Computed values

underdense amorphous InGaZnO4 of density 5.53 g/cm³, Zn atom (bonded to 4 O at 1.87 to 2.14 Å), melt-quench model no. 6, without defects by LAK on r2SCAN geometries (remark: such values missed their lab check; a learned potential made the glass) -> quadrupole coupling C_Q of ⁶⁷Zn 46.0 MHz
4H-SiC [P6_3mc, no. 186], interstitial H atom (H_i), 4H polytype, charge 0, spin 1/2, about C3v symmetry, nucleus: C with 4 Si at 1.88 to 1.91 Å and 1 H at 2.09 Å, 2.09 Å from the atom with the most spin, mean of 3 alike by r2SCAN on HSE06 geometries (remark: this charge is never the stable one; in a test radical the isotropic part was over 25% off the all-electron value) -> isotropic ¹³C hyperfine coupling a 24.5 MHz, axial ¹³C hyperfine coupling b (A∥ = a + 2b) 4.47 MHz
O vacancy–N complex near the amorphous Al2O3/bixbyite In2O3(001) interface, located in bixbyite-type In2O3 at a distance of 2.4 Å from interface 1 by r2SCAN meta-GGA (remark: one site in one model; not checked against measurements) -> passivation reaction energy (negative if exothermic) exchanging atoms with N2 molecules (Fermi level at mid-gap of bixbyite In2O3) 3.08 eV, passivation reaction energy (negative if exothermic) from NH3, releasing 3/2 H2 (Fermi level at mid-gap of bixbyite In2O3) 4.07 eV
amorphous InGaZnO_x (In/Ga/Zn molar ratio 1/3/2), O atom (bonded to 2 Ga and 2 Zn; 3.49 Å from the defect) at an O vacancy (charge +2; the missing O was bonded to 2 In and 1 Zn; nearest metals In at 2.2 Å, In at 2.5 Å, Zn at 2.7 Å, Ga at 3.4 Å and Ga at 3.5 Å) by r2SCAN meta-GGA (remark: such values missed their lab check; a learned potential made the glass; includes a lasting rearrangement of the glass) -> quadrupole coupling C_Q of ¹⁷O -2.32 MHz, field-gradient asymmetry η 0.37
gas-phase dissociative electron attachment e⁻ + CuMe → Cu⁻ + CH3 by PBE0-D3(BJ)//ωB97X-D3(BJ) (remark: not checked against measurements) -> thermochemical threshold energy at 0 K 1.21 eV
cubic In2O3, Zn-vacancy pair (Zn_In–Va_In), charge -1, spin 1/2, on the In site with 6 O at a mean 2.18 Å and the In site with 6 O at a mean 2.19 Å, about C1 symmetry, nucleus: O with 1 Zn at 2.13 Å and 3 In at 2.17 to 2.20 Å, 2.88 Å from the atom with the most spin by PBEsol on HSE06 geometries -> isotropic ¹⁷O hyperfine coupling a -4.08 MHz, axial ¹⁷O hyperfine coupling b (A∥ = a + 2b) -3.28 MHz, net spin on the atom (in its Voronoi cell) 0.019 electrons
SiCl3CH3 on the Si-terminated (110) surface of Mo5Si3 by detailed balance with unit sticking on rev-vdW-DF2 (remark: this method missed its lab check on binding energies) -> log10 of the desorption rate constant in s⁻¹ (200 °C) 12.2, log10 of the desorption rate constant in s⁻¹ (300 °C) 12.8, log10 of the desorption rate constant in s⁻¹ (400 °C) 13.2
thermal ALD of RhAl on Al/Rh-terminated RhAl(110) from [RhCl(CO)2]2, then Al(CH3)3, then H2, doses: 10 Pa for 2 s then 100 Pa for 10 s then 100 Pa for 10 s, with 5 s purges by a mean-field microkinetic model on rev-vdW-DF2 (worse than guessing on published processes) (remark: this model missed its lab check; growth from the precursor alone may be false; the model has no sink for the precursor's carbon, so any that stays limits growth; unlimited, CVD-like growth from an endless supply of gas; the amount may depend on the film's assumed reach) -> net Al growth per cycle (400 °C) 260 atoms/nm², net Rh growth per cycle (400 °C) 260 atoms/nm²
gas-phase reaction Al(CH3CH(CH2)CH3)2Cl → Al(CH3CH(CH2)CH3)2 + Cl by a collision-limit estimate on PBE0-D3(BJ) with Lindemann falloff (remark: not checked against measurements) -> log10 of an upper bound on the rate constant in s⁻¹ (300 °C, in 100 Pa of N2) -29.0
TaN [P-6m2, no. 187], vacancies created by randomly removing Ta atoms, 11.8 defects per 100 lattice sites, i.e. 24% of the Ta sublattice, static lattice, directionally averaged by r2SCAN + Kubo-Greenwood on PBEsol geometries (remark: not checked against measurements; unreliable and perhaps mostly an artifact, as the method gives even the perfect crystal a sizable resistivity; the host has few or slow carriers, so it may be off severalfold; a cell changed shape, which a film might not allow) -> residual resistivity 572 μΩ cm, residual resistivity per defect concentration 49 μΩ cm per % of sites
cyclopentadiene adsorbed on Ru(10-11) by rev-vdW-DF2 (remark: this method missed its lab check; some starts fell apart, so it may be short-lived) -> adsorption energy (negative if bound) -2.74 eV, formation energy (against CH4(g) and H2(g)) 3.26 eV
reaction W(cyclo[CCHCHCHCH])(Cp)* → W(Cp)* + cyclo[CCHCHCHCH]* on W(110) by harmonic transition-state theory on rev-vdW-DF2 (remark: this method missed its lab check on barriers) -> log10 of the forward rate constant in s⁻¹ (200 °C) 3.0, log10 of the forward rate constant in s⁻¹ (300 °C) 4.7, log10 of the forward rate constant in s⁻¹ (400 °C) 6.0, log10 of the backward rate constant in s⁻¹ (300 °C, per site at unit coverages) 9.6
pseudomorphic Ru on Mo(110), 1 monolayer by r2SCAN+rVV10 -> work function 4.49 eV, shortest distance from the first layer to substrate Mo 2.58 Å, Bader charge per atom of the first layer -0.35 e, magnitude of the top layer's Hirshfeld spin moment per atom 0.00 μB, top layer's d-band centre relative to the Fermi level -1.27 eV
an O vacancy with added 2 H near the interface of HfO2/SiO2 on Si0.75Ge0.25(001) strained to Si, 0.1 Å into the amorphous SiO2 from interface 1, the upper (001) face of Si0.75Ge0.25 against SiO2 by r2SCAN meta-GGA (remark: one site in one model; one charge is only metastable; the passivant doesn't stay bonded at the defect; the same calculation in HSE06 missed its lab check) -> transition level above valence band of Si0.75Ge0.25 (+1/0) -2.80 eV
Mo(110), with half a layer of O in threefold hollows (2×1), intact adsorbed MeCHO, coverage 0.89 per nm² by r2SCAN on r2SCAN+rVV10 geometries -> work function with the adsorbate 4.86 eV
F⁻ + PdF2⁺ ion-pair channel of gas-phase PdF3 under electron impact by ωB97M-V//ωB97X-D3(BJ) (remark: not checked against measurements; a ground state's spin is unsure) -> thermochemical threshold energy at 0 K 10.06 eV